According to DFT-PBEsol, the (010) surface plane of zirconium ruthenium phosphide (ZrRuP) in Pnma (5.8 Å thick) has an E_vac − EF of 4.13 eV.

According to DFT-PBEsol, a sheet of ZrSnS2Se2 in P2/m (2 layers) has an E_vac − EF of 6.14 eV.

According to HSE03, an ultrathin sheet of Zr2Sn2S4Te3Se (remark: doubtful: this k-mesh is coarse for a metal) has an E_vac − EF of 5.52 eV.

According to DFT-PBEsol, the (110) surface plane of Pt-Ga compound PtGa in P213 (6.9 Å thick) has an E_vac − EF of 4.52 eV.

According to DFT-PBE, the Ru(111) surface in Fm-3m (13.2 Å thick) has an E_vac − EF of 4.97 eV. As measured, Ru (hexagonal close packed, P63/mmc) has a work function of 4.71 eV.

According to DFT (LDA), the (11-20) surface plane of tungsten molybdenum carbide (WMo2C3) in P-6m2 (4.3 Å thick) has an E_vac − EF of 4.63 eV.

At the DFT-PBEsol level, the (100) surface plane of Pd-Pt-Sn compound PdPtSn8 in C222 (9.6 Å thick) shows an E_vac − EF of 4.32 eV.

According to DFT-PBEsol, the ordered Hf0.5Zr0.5N(110) surface in P4/mmm (9.0 Å thick) has an E_vac − EF of 2.21 eV.

At the DFT-PBE level, the (001) surface plane of nickel silicide (NiSi) in Pmmn (14.0 Å thick) shows an E_vac − EF of 4.62 eV. When NiSi (Pnma) is measured, the work function is 4.82 eV.

At the DFT (r2SCAN) level, the fluorite-type Al2Cu(111) surface in Fm-3m (9.9 Å thick) shows an E_vac − EF of 4.23 eV.

At the DFT-PBE level, the orthorhombic NiGe(010) surface in Pnma (6.9 Å thick) shows an E_vac − EF of 4.41 eV.

According to DFT (r2SCAN), the (111) surface plane of Mg-Sc compound Mg3Sc in Pm-3m (10.3 Å thick) has an E_vac − EF of 3.73 eV.

According to DFT-PBEsol, the (11-20) surface plane of La-Ti-Al compound LaTiAl4 in P6/mmm (8.9 Å thick) has an E_vac − EF of 4.02 eV.

According to DFT-PBEsol, the (001) surface plane of palladium nickel germanide (PdNiGe) in P4/nmm (18.6 Å thick) has an E_vac − EF of 4.41 eV.

According to DFT-PBE, the (100) surface plane of silver indium selenide (AgInSe2) in P4/nmm (3.9 Å thick) has an E_vac − EF of 4.15 eV.

According to DFT-PBEsol, the (111) surface of NiSi2 in Fm-3m (6.2 Å film) has an E_vac − EF of 4.56 eV. When NiSi2 (Fm-3m) is measured, the work function is 5.03 eV.

At the DFT-PBE level, the PbSiC2(11-20) surface in P3m1 (8.5 Å thick) shows an E_vac − EF of 4.73 eV.

At the DFT (r2SCAN) level, the (11-20) surface plane of niobium zirconium nitride (NbZrN2) in P-6m2 (9.1 Å thick) shows an E_vac − EF of 3.91 eV.

At the DFT-PBE level, the (11-20) surface of BeTiB in P-6m2 (6.6 Å film) shows an E_vac − EF of 4.14 eV.

At the DFT-PBE level, the (110) surface plane of palladium bismuth antimonide (PdBiSb) in P-1 (9.4 Å thick) shows an E_vac − EF of 3.83 eV.

According to DFT-PBE, the (010) surface plane of hafnium titanium molybdenum carbide (Hf2TiMoC4) in C2/m (4.7 Å thick) has an E_vac − EF of 3.79 eV.

At the PBE+SOC level, an ultrathin sheet of platinum telluride (PtTe) in R-3m (1 ML) shows an E_vac − EF of 4.53 eV.

According to DFT (LDA), the (110) surface plane of Ti-Ni-Cu compound TiNiCu in I4mm (10.8 Å thick) has an E_vac − EF of 4.83 eV.

According to DFT-PBE, the C54 TiSi2(001) surface (4.3 Å thick) has an E_vac − EF of 3.94 eV. Measurements on TiSi2 (Fddd) find a work function of 3.95 eV.